First-principles data

With r2SCAN, we obtain for Au on Si's site with added H near the interface of SiO2 on Si0.75Ge0.25(001) strained to Si (3.6 Å into the Si0.75Ge0.25 from interface 1) (remark: one site in one model; not checked against measurements) an energy of the 0/-1 transition level relative to the valence-band edge of Si0.75Ge0.25 of 0.18 eV.
Calculations on B on Si's site with added H near the interface of pseudomorphic Si0.75Ge0.25 on Si(001) (0.7 Å deep in Si0.75Ge0.25, measured from interface 1) with HISS (remark: one site in one model; a metastable level in HSE06; the passivant doesn't stay bonded at the defect; the same calculation in HSE06 missed its lab check) yield an energy of the -1/-2 transition level relative to the valence-band edge of Si0.75Ge0.25 of 0.69 eV.
With r2SCAN, we obtain for near-interface P_Si–H complex in HfO2/SiO2/Si0.75Ge0.25(001) with Si0.75Ge0.25 strained to Si (distance into Si0.75Ge0.25 from interface 1: 7.3 Å (upper (001) face of Si0.75Ge0.25, SiO2 overlayer)) (remark: one site in one model; one charge is only metastable; the passivant doesn't stay bonded at the defect; its depth differs with its charge; the same calculation in HSE06 missed its lab check) an energy of the +2/0 transition level relative to the valence-band edge of Si0.75Ge0.25 of -0.09 eV and an energy of the +1/0 transition level relative to the valence-band edge of Si0.75Ge0.25 of -0.21 eV.